amorphous SiO2 with 4.1 OH per nm², surface O atom (bonded to Si, and to Hf of the adsorbate; 0.2 Å below the adsorbate-free surface's top heavy atom; one of 3 alike) beside the adsorbed product of the step O-H* + (O)2Hf(NEtMe)2* → (O)3Hf(NEtMe)* + HNEtMe (earlier: Hf(NEtMe)4 binds at O-H and loses NEtMe as HNEtMe, then the grafted group loses NEtMe as HNEtMe to another O-H), coverage 0.69 per nm² by r²SCAN+rVV10 (remark: one small patch, and a learned potential made the glass; the surface is metastable, as it has a lower form; the product may have lower forms) => bond length O-Si 1.59 Å, bond length O-Hf (to the adsorbate) 2.07 Å